{"formula": "gaseous Si(vinyl)", "case": "name: vinylsilicon", "xc": "binary-encounter-Bethe (BEB) theory on Hartree-Fock orbitals with an ωB97M-V threshold", "remark": "not checked against measurements", "Maxwellian electron-impact ionization rate coefficient at T_e = 2 eV [m³/s]": 9.9e-16, "Maxwellian electron-impact ionization rate coefficient at T_e = 3 eV [m³/s]": 4.9e-15, "Maxwellian electron-impact ionization rate coefficient at T_e = 5 eV [m³/s]": 2.1e-14, "Maxwellian electron-impact ionization rate coefficient at T_e = 10 eV [m³/s]": 8.2e-14}
{"formula": "gaseous ZnCl2(NH3)", "case": "name: amminedichlorozinc", "xc": "binary-encounter-Bethe (BEB) theory on Hartree-Fock orbitals with an ωB97M-V threshold", "remark": "not checked against measurements", "Maxwellian electron-impact ionization rate coefficient at T_e = 2 eV [m³/s]": 3.2e-16, "Maxwellian electron-impact ionization rate coefficient at T_e = 3 eV [m³/s]": 2.7e-15, "Maxwellian electron-impact ionization rate coefficient at T_e = 5 eV [m³/s]": 1.8e-14, "Maxwellian electron-impact ionization rate coefficient at T_e = 10 eV [m³/s]": 8.8e-14}
{"formula": "gaseous SnMe3(OCH2CF3)", "case": "name: trimethyl(2,2,2-trifluoroethoxo)tin", "xc": "binary-encounter-Bethe (BEB) theory on Hartree-Fock orbitals with an ωB97M-V threshold", "remark": "not checked against measurements", "Maxwellian electron-impact ionization rate coefficient at T_e = 2 eV [m³/s]": 2.8e-16, "Maxwellian electron-impact ionization rate coefficient at T_e = 3 eV [m³/s]": 2.5e-15, "Maxwellian electron-impact ionization rate coefficient at T_e = 5 eV [m³/s]": 1.9e-14, "Maxwellian electron-impact ionization rate coefficient at T_e = 10 eV [m³/s]": 1.1e-13}
{"formula": "gaseous c-C4F8O", "case": "name: octafluorotetrahydrofuran", "xc": "binary-encounter-Bethe (BEB) theory on Hartree-Fock orbitals with an ωB97M-V threshold", "remark": "not checked against measurements; its ionization threshold is unsure", "Maxwellian electron-impact ionization rate coefficient at T_e = 2 eV [m³/s]": 1.8e-17, "Maxwellian electron-impact ionization rate coefficient at T_e = 3 eV [m³/s]": 3e-16, "Maxwellian electron-impact ionization rate coefficient at T_e = 5 eV [m³/s]": 4e-15, "Maxwellian electron-impact ionization rate coefficient at T_e = 10 eV [m³/s]": 4e-14}